First-principles data

Within a learned potential, which relaxed it where DFT didn't, La3Ru2C2Br2 (Immm) is found to have a MLIP-optimized volume of 22.01 Å^3/atom, a formation energy from geometry optimization with a machine learning interatomic potential alone of -0.806 eV/atom and an energy above the hull after geometry optimization with a machine-learning force field alone of 137 meV/atom. BeThN2 (Pnnm) was studied in the learned potential PET-MAD, at its own relaxed structure and not DFT's, where its MLIP-optimized volume equals 14.88 Å^3/atom, its formation energy from geometry optimization with a machine learning interatomic potential alone equals -1.459 eV/atom and its energy above the hull after geometry optimization with a machine-learning force field alone equals 134 meV/atom. Within a learned potential, which relaxed it where DFT didn't, magnesium nickel zinc germanide (Mg4Ni2ZnGe) (I4/mcm, no. 140) is found to have a MLIP-optimized volume of 17.03 Å^3/atom, a formation energy from geometry optimization with a machine learning interatomic potential alone of -0.186 eV/atom and an energy above the hull after geometry optimization with a machine-learning force field alone of 89 meV/atom. Within the learned potential PET-MAD, at its own relaxed structure and not DFT's, BiMgO3 (R-3) is found to have a MLIP-optimized volume of 13.42 Å^3/atom, a formation energy from geometry optimization with a machine learning interatomic potential alone of -1.762 eV/atom and an energy above the hull after geometry optimization with a machine-learning force field alone of 91 meV/atom.